## GaAs (gallium arsenide) in #216, Zn_i at the Ga-terminated core of the Lomer dislocation, Burgers vector 1/2⟨110⟩, line along ⟨110⟩, glide plane (001), core structure: 5/7 ring, one defect per 16.0 Å of line
r²SCAN results
remark: the crystal between the cell's cores is strongly sheared
shortest interatomic distance from Zn in the bulk crystal (charge state +2): 2.51 Å
Lowdin charge of Zn, bulk defect in charge state +2: 1.40 e